Formula & System & Theory & Remark & Stable charge state q at E$_{F}$ = E$_{V}$ (amorphous In$_{3}$GaZn$_{2}$O$_{8}$) [e] & q at E$_{F}$ = E$_{CBM}$ of amorphous In$_{3}$GaZn$_{2}$O$_{8}$ [e] \\
\hline
V_O–2H complex near the interface of a-Al$_{2}$O$_{3}$ on a-In$_{3}$GaZn$_{2}$O$_{8}$ & 2.6 angstroms inside the In$_{3}$GaZn$_{2}$O$_{8}$ (amorphous) from interface 1 & TASK & one site in one model; shallow levels aren't counted; the passivant doesn't stay bonded at the defect; the defect moves or rebonds away from this site; includes a wider rearrangement of the stack & 4 & 2 \\
V_O near the a-HfO$_{2}$/a-In$_{3}$GaZn$_{2}$O$_{8}$ interface & 0.5 angstroms inside the In$_{3}$GaZn$_{2}$O$_{8}$ (amorphous) from interface 1 & DFT-HSE06 & one site in one model; shallow levels aren't counted; a lower structure may be missing & 2 & 0.00 \\